Task: estimate the r2SCAN+rVV10 result for a Zn atom (in C2H5Zn; bonded to C, and to Ge of the surface) of the adsorbed product of the step Ge-H* + ZnEt2 → Ge-ZnEt* + C2H6 on Ge(100)-(2×1) with two H atoms per dimer, one at each end (coverage 0.78 per nm²) (remark: the product may have lower forms).
Answer: bond length Zn-C 1.94 Å, bond length Zn-Ge (to the surface) 2.36 Å and height above the adsorbate-free surface's top heavy atom 2.1 Å

Q: What does LAK with a full core hole on r2SCAN geometries give for an O atom (of a hydroxyl; neighbours Zn at 1.94 Å (which has 4 O), Zn at 1.97 Å (4 O), Zn at 2.40 Å (4 O); H at 1.014 Å; 1.01 Å from the defect) at interstitial H (charge +1; as a hydroxyl; nearest metals Zn at 2.3 Å, Zn at 2.4 Å, Zn at 2.5 Å, Zn at 2.6 Å and Zn at 3.1 Å) in a-In-Zn-O (cation ratio In:Zn = 1:5) (remark: such values missed their lab check; a learned potential made the glass)?
A: The shift of the onset of the O K-edge absorption (relative to the same atom without the defect) is 1.31 eV and the shift of the centroid of the O K-edge absorption (relative to the same atom without the defect) is 0.92 eV.

Task: estimate the HSE06 on r2SCAN geometries result for the recoil ejection of O from the surface of reconstructed bare monoclinic HfO₂(001) (kick along the outward normal to the O atom, which has 3 O-Hf bonds to the surface and lies 1.59 Å below the highest atom, 1.06 nm² cell at 0 K) (remark: not checked against measurements).
Answer: frozen-atom removal energy (to take neutral O far away with every atom frozen) 9.49 eV

Q: What does r2SCAN + harmonic transition-state theory give for V_N near the interface of coherently strained Al₀.₂₅Ga₀.₇₅N on GaN(0001) (0.9 Å into the GaN from interface 2, the N face, (000-1), of GaN against Al0.25Ga0.75N, total charge +2, reaction: H in the N vacancy → the vacancy + H on a nearby anion) (remark: one path at one site in one model; only H's modes are counted; no tunnelling; not checked against measurements)?
A: The kinetic isotope effect on the forward rate, hydrogen over deuterium (at 125 °C) is 1.1, the kinetic isotope effect on the forward rate, hydrogen over deuterium (at 400 °C) is 1.3, the kinetic isotope effect on the reverse rate, hydrogen over deuterium (at 125 °C) is 3.9 and the kinetic isotope effect on the reverse rate, hydrogen over deuterium (at 400 °C) is 2.3.

Q: What does TASK on r2SCAN geometries give for P-4m2 InAlP₂ doped with 6.8×10^20 cm^-3 C on P sites (3.12% substitution) (ordered alloy, periodic array of neutral dopants, at the undoped r2SCAN lattice, no spin-orbit coupling) (remark: not checked against measurements)?
A: The band velocity relative to the undoped band's (corrected for the array's band folding, at the Fermi surface) is 0.97, the spectral weight kept by the unfolded band (at the Fermi surface) is 97 %, the share of the band on C (at the Fermi surface) is 2.8 % and the share of the band on the replaced atom before doping (at the Fermi surface) is 2.5 %.

Task: estimate the r2SCAN result for ordered Cd-for-Ru substitution (1 per 16 Ru sites) in ruthenium (#194) (neutral Ru15Cd cell of symmetry P-6m2, in tension along [0001], other stresses relaxed) (remark: run without spin, though a magnetic state lies lower at the highest stress).
Answer: strain energy (at 15% tensile strain) 272.5 meV/atom and strain energy (at 17.5% tensile strain) 332.9 meV/atom

Q: What does HSE06+rVV10 on r2SCAN+rVV10 geometries give for one Mg atom on a free-standing octahedral (1T) SnS₂ monolayer missing one S atom from its upper face (remark: the same calculation in r2SCAN+rVV10 missed its lab check; a lower state that displaces an atom of the sheet isn't counted)?
A: The binding energy (at its deepest site, against the free atom, positive if bound) is 2.84 eV and the energy relative to an adatom on the pristine sheet (at its deepest site) is -0.67 eV.

Task: estimate the r2SCAN result for Ni substituting for Os (Ni_Os) in Al1 Os1 (#221) (remark: not checked against measurements).
Answer: solution energy (against bulk Ni and bulk Os) -0.52 eV

Task: estimate the binary-encounter-Bethe (BEB) theory on G0W0 levels//ωB97X-D3(BJ) result for gaseous Mg(NH2) (name: amidomagnesium) (remark: not checked against measurements).
Answer: electron energy at the peak of the ionization cross section 54 eV

Task: estimate the HSE06 result for a complex of N substituting for O and Mg substituting for Al (N_O–Mg_Al) in corundum (aluminum oxide) (charge -1, spin 1/2, about C1 symmetry, nucleus: O with 4 Al at 1.85 to 1.98 Å, 2.63 Å from the atom with the most spin).
Answer: net p spin on the atom (in its PAW sphere) 0.025 electrons

Q: What does HSE06 give for Tc on Ti's site in rutile TiO2 (P42/mnm) (charge +2, spin 1/2, about C2 symmetry, nucleus: O with 1 Tc at 1.89 Å and 2 Ti at 2.04 to 2.07 Å, 1.89 Å from the atom with the most spin, mean of 4 alike)?
A: The isotropic ¹⁷O hyperfine coupling a is -0.06 MHz, the axial ¹⁷O hyperfine coupling b (A∥ = a + 2b) is -11.1 MHz, the quadrupole coupling eQVzz/h of ¹⁷O is -2.56 MHz, the field-gradient asymmetry η is 0.31, the net spin on the atom (in its Voronoi cell) is 0.047 electrons and the net p spin on the atom (in its PAW sphere) is 0.028 electrons.

Task: estimate the r2SCAN+rVV10 result for a neutral S atom on Si's site in clean Si(001)-2×1 at an in-plane strain of +1.5% (2.44 nm² cell) (remark: its electronic state is in doubt; the reference's carrier lies at the surface, so it depends on that one's depth).
Answer: mean length of the S atom's bonds to the host (in the fourth atomic layer (between the dimer rows)) 2.48 Å and mean length of the S atom's bonds to the host (in the ninth atomic layer) 2.47 Å

Q: What does r2SCAN on HSE06 geometries give for a Mg-vacancy complex (V_C–Mg_C) in carbon (#227) (charge +1, spin 3/2, about C2h symmetry, nucleus: C with 4 C at 1.49 to 1.55 Å, 1.49 Å from the atom with the most spin, mean of 2 alike) (remark: a state with opposed spins is lower; the ground state is unsure; in a test radical the isotropic part was over 25% off the all-electron value)?
A: The isotropic ¹³C hyperfine coupling a is -5.94 MHz and the axial ¹³C hyperfine coupling b (A∥ = a + 2b) is 0.58 MHz.

Q: What does PBEsol give for the band of the bend of OH bonded to Ga and In (the lower in wavenumber of 2 such; one mode per cell) at the reacting site before the step O-MoO2Cl* + H2O → O-MoO2(OH)* + HCl (earlier: MoO2Cl2 binds at O-H and loses Cl as HCl) on amorphous InGaZnO₄ slab bearing 6.9 OH per square nanometer of surface (1.2 nm² cell) (remark: not checked against measurements; one small patch, and a learned potential made the glass; rough, from few k-points)?
A: The infrared intensity (per cell, summed over both in-plane directions) is 47 km/mol.

Task: estimate the r2SCAN result for an O atom (bonded to 2 In and 2 Zn at 1.93 to 2.30 Å) (the higher in coupling of 2 such) in a-In-Zn-O (cation ratio In:Zn = 1:2) (defect-free, quenched sample 4) (remark: such values missed their lab check; a learned potential made the glass).
Answer: quadrupole coupling C_Q of ¹⁷O 3.42 MHz and field-gradient asymmetry η 0.44

Q: What does ωB97M-V//r2SCAN+rVV10 give for the reaction Al(NH3)2* + 3 F* → Al vacancy + AlF3(NH3)2(g) at a top Al atom (originally bonded to 5 F) on amorphous AlF3 (1.39 nm² cell) (remark: not checked against measurements; one site of one small amorphous model)?
A: The desorption energy of the etch product is 3.84 eV.

Task: estimate the r2SCAN result for Hf on Ge's site next to Si on Ge's site in α-quartz GeO2 (P3121) (charge 0).
Answer: Bader charge of O (one atom 0.7 Å from the defect's centre) -1.45 e, Bader charge of O (one atom 2.1 Å from the defect's centre) -1.45 e, Bader charge of O (one atom 2.6 Å from the defect's centre) -1.26 e, Bader charge of O (one atom 2.7 Å from the defect's centre) -1.45 e, Bader charge of O (one atom 2.9 Å from the defect's centre, the lower in value of 2 sorts there) -1.45 e and Bader charge of O (mean over 2 atoms 2.9 Å from the defect's centre, the higher in value of 2 sorts there) -1.26 e

Q: What does CCSD(T)//ωB97X-D3(BJ) give for the gas-phase reaction SiF(CH₃)₂(N(CH₃)₂) + HF → SiF₂(CH₃)(N(CH₃)₂) + CH₄?
A: The reaction enthalpy at 298 K is -157.0 kJ/mol.

Task: estimate the HSE06 result for a complex of N at an interstitial site and S substituting for C (Nᵢ–S_C) in 4H-silicon carbide (#186) (on the hexagonal site of C, net spin 1 μB at charge 0 and 0 μB at charge -1, in a metastable form at charge 0) (remark: one charge is never the lowest (negative U); such energies were too low in their lab check).
Answer: vertical emission energy if radiative (electron capture at charge 0) 0.96 eV, vertical photoionization energy (electron release from charge -1) 2.18 eV, vertical emission energy if radiative (hole capture at charge -1) 0.96 eV and vertical photoionization energy (hole release from charge 0) 2.19 eV

Q: What does r2SCAN+rVV10 give for a wurtzite ZnO(0001) thin film sandwiched between IrAl(110) electrodes under short-circuit conditions (8 cation planes thick, CsCl-type IrAl strained to fit the film, abrupt single-domain model, at the interface that the polarization points away from) (remark: not checked against measurements; the electrode is strained by up to 6.5%; an electrode reconstructed)?
A: The areal density of contacts from the film's O to the electrode's Al is 11.1 per nm², the shortest length of contacts from the film's O to the electrode's Al is 1.87 Å, the mean length of contacts from the film's O to the electrode's Al is 1.91 Å, the areal density of contacts from the film's Zn to the electrode's Al is 2.2 per nm², the shortest length of contacts from the film's Zn to the electrode's Al is 2.70 Å and the mean length of contacts from the film's Zn to the electrode's Al is 2.70 Å.

Task: estimate the PW6B95-D3(BJ)//ωB97X-D3(BJ) result for vapor-phase SiHCl insertion into a bond of InCl₃ producing In(SiHCl₂)Cl₂.
Answer: reaction enthalpy at 298 K -216.2 kJ/mol

Q: What does harmonic transition-state theory on RPBE//rev-vdW-DF2 give for Ta(CH₃O)₄(NH₂)* → Ta(CH₃O)₃(NH₂)* + CH₃O* on the N-terminated ε-TaN(10-11) surface (remark: a bond is so stretched that an adsorbate may be little more than its pieces)?
A: The log10 of the forward rate constant in s⁻¹ (200 °C) is 13.0, the log10 of the forward rate constant in s⁻¹ (300 °C) is 13.1 and the log10 of the forward rate constant in s⁻¹ (400 °C) is 13.1.

Q: What does HISS give for an O vacancy near the interface of Al2SiO5 on GaN(0001) (3.3 Å into the amorphous Al2SiO5 from interface 2, the N face, (000-1), of GaN against Al2SiO5, at a site bonded to 1 Al + 1 Si) (remark: one site in one model; a metastable level in HSE06; a nearby site is lower; a lower state of another sort isn't counted; includes a wider rearrangement of the stack; a lower structure may be missing; the same calculation in HSE06 missed its lab check)?
A: The transition level above valence band of GaN (+2/+1) is 3.87 eV.

Task: estimate the r2SCAN result for a Ga atom (neighbours O at 1.82, 1.85 and 1.93 Å; nearest metal Ga at 2.61 Å; 3.27 Å from the defect) with the most spin in its sphere at an O vacancy holding one H (charge 0; as H on metal; the missing O was bonded to 3 Ga; nearest metals Ga at 1.5 Å, Ga at 2.0 Å, Ga at 3.0 Å, Ga at 3.2 Å and Ga at 3.3 Å) in Ga₂O₃ with an amorphous structure (remark: not checked against measurements; a learned potential made the glass; this method's Ga and In couplings were 30 to 70% too small in two measured radicals; the isotropic part lacks core polarization; this form is never the stable one in HSE06).
Answer: isotropic ⁶⁹Ga hyperfine coupling 2003 MHz, principal ⁶⁹Ga hyperfine value (smallest in size) 1937 MHz, principal ⁶⁹Ga hyperfine value (middle in size) 1940 MHz and principal ⁶⁹Ga hyperfine value (largest in size) 2134 MHz

Q: What does r2SCAN ΔSCF give for an O atom (neighbours Ga at 1.83 Å (which has 4 O), Zn at 1.95 Å (4 O), Zn at 1.96 Å (4 O), Zn at 2.38 Å (4 O); 2.55 Å from the defect) at interstitial H (charge -1; as H on metal; nearest metals Zn at 1.7 Å, Zn at 1.8 Å, Zn at 1.9 Å, Zn at 2.6 Å and Zn at 3.3 Å) in a-Ga-Zn-O (cation ratio Ga:Zn = 1:2) (remark: not checked against measurements; a learned potential made the glass; usually not the lowest form at this charge; without the cell's charged background, about 0.2 eV higher per unit of positive charge)?
A: The core-level O 1s binding-energy shift (relative to its element's mean in the defect-free film) is 0.24 eV.

Q: What does LAK on r2SCAN geometries give for a Zn atom (bonded to 4 O; 2.39 Å from the defect) at interstitial H (charge -1; as a hydroxyl; nearest metals Zn at 2.4 Å, Zn at 2.4 Å, Zn at 2.5 Å, Zn at 2.8 Å and In at 2.9 Å) in amorphous In-Ga-Zn oxide (In:Ga:Zn = 1:1:2) (remark: such values missed their lab check; a learned potential made the glass; it may ionize in a larger cell; metals trap two of the electrons, and in HSE06 such forms are almost never as stable as charge +1; includes a lasting rearrangement of the glass)?
A: The quadrupole coupling C_Q of ⁶⁷Zn is -21.1 MHz.

Task: estimate the ωB97M-V//ωB97X-D3(BJ) result for the gas-phase dissociation BCl2(iPr-amd)⁺ → BCl2 + iPr-amd⁺ (rearranged) (iPr-amd: N,N'-diisopropylacetamidinato) (remark: not checked against measurements).
Answer: dissociation energy at 0 K 2.95 eV

Q: What does ωB97M-V//r2SCAN+rVV10 give for the reaction O-H* + TaCl5 → O-TaCl4* + HCl (first ligand exchange) on monoclinic ZrO₂(-111) ALD starting surface with 4.5 bridging hydroxyls (OH) per nm² (1.33 nm² cell) (remark: r2SCAN+rVV10 missed its lab check on barriers; the saddle covers only part of the step)?
A: The transition-state energy (relative to the separated reactants) is -2.32 eV and the overall barrier (largest rise from any state to a later one, desorption included) is 1.06 eV.

Q: What does r2SCAN ΔSCF on r2SCAN+rVV10 geometries give for an O atom (in C5HF6O2; bonded to C, and to 2 Zn of the surface) of reacted hexafluoroacetylacetone (enol) (split into C5HF6O2 (on Zn) and H (on O)) on ZnO(10-10) (wurtzite), fluorinated, 11.9 F per square nanometre (coverage 0.75 per nm²) (remark: its lab check passed, but had no case like this; the surface is metastable, as it has a lower form; other products may be lower)?
A: The core-level O 1s binding energy (from the vacuum level of the adsorbate-free surface, calibrated to one measured line) is 538.62 eV, the core-level O 1s binding-energy shift (relative to the substrate's own line) is 1.45 eV, the initial-state part of the O 1s shift (relative to the substrate's own line) is 0.58 eV and the final-state (screening) part of the O 1s shift (relative to the substrate's own line) is 0.87 eV.

Q: What does r2SCAN ΔSCF on r2SCAN+rVV10 geometries give for a surface O atom (bonded to 2 La, and to Ta of the adsorbate; 0.1 Å above the adsorbate-free surface's top heavy atom) beside the adsorbed product of the step O-H* + Ta(NMe2)5 → O-Ta(NMe2)4* + HNMe2 on hydroxylated hexagonal La2O3(0001), with 10.0 OH per nm² (coverage 0.83 per nm²) (remark: its lab check passed, but had no case like this; one of several forms of this termination; the surface is metastable, as it has a lower form; the product may have lower forms; a little less sure, as it converged slowly)?
A: The core-level O 1s binding energy (from the vacuum level of the adsorbate-free surface, calibrated to one measured line) is 532.84 eV.

Q: What does LAK on r2SCAN geometries give for a Ga atom (bonded to 4 O; 2.55 Å from the defect) at interstitial H (charge -1; as a hydroxyl; nearest metals Ga at 2.5 Å, Ga at 2.5 Å, Ga at 2.7 Å, Ga at 2.9 Å and Zn at 2.9 Å) in amorphous In-Ga-Zn-O (In:Ga:Zn = 1:4:1) (remark: such values missed their lab check; a learned potential made the glass; metals trap two of the electrons, and in HSE06 such forms are almost never as stable as charge +1; includes a lasting rearrangement of the glass)?
A: The quadrupole coupling C_Q of ⁷¹Ga is 19.8 MHz.

Q: What does HSE06 give for Ge on Y's site next to interstitial H in cubic Y2O3 (Ia-3) (charge -1, spin 1/2, on the Y site with 6 O at a mean 2.28 Å, about C1 symmetry, nucleus: Y with 6 O at 2.13 to 2.37 Å, 3.42 Å from the atom with the most spin) (remark: this charge is never the stable one; the isotropic part lacks core polarization)?
A: The isotropic ⁸⁹Y hyperfine coupling a is -4.01 MHz and the axial ⁸⁹Y hyperfine coupling b (A∥ = a + 2b) is -1.12 MHz.